DFT results

We ran r2SCAN+D3(BJ)-ATM on ordered GaSe0.75S0.25 (Cm) and found that its formation energy is -0.71 eV/atom.